First-principles data

SiF2* → SiF* + F* on Si-terminated C54-TiSi2(111) (17.6 preadsorbed Si/nm²), 1.36 nm² cell | harmonic transition-state theory on optB88-vdW//rev-vdW-DF2 (remark: the same calculation in rev-vdW-DF2 missed its lab check on clean surfaces' barriers; the surface itself rearranges; the layer rearranges into a lower form than its reference; the layer has a lower arrangement that the search missed; the barrier may be far too high, as the path may not begin at the reactant's lowest pose; the search may have missed a lower arrangement of the layer) | log10 of the forward rate constant in s⁻¹ (200 °C) -3.2 | log10 of the forward rate constant in s⁻¹ (300 °C) -0.4 | log10 of the forward rate constant in s⁻¹ (400 °C) 1.5 | log10 of the backward rate constant in s⁻¹ (300 °C, per site at unit coverages) 1.4
the gas-phase reaction Si(OCH3)3(CH2CH2CH3) + SiH3NHSiH3 → Si(OCH3)2(N(SiH3)2)(CH2CH2CH3) + CH3OH, second reactant: a molecular model of an imide bridge; surface modeled: silicon nitride | r2SCAN-D4//ωB97X-D3(BJ) (remark: not checked against measurements) | reaction enthalpy at 298 K 24.7 kJ/mol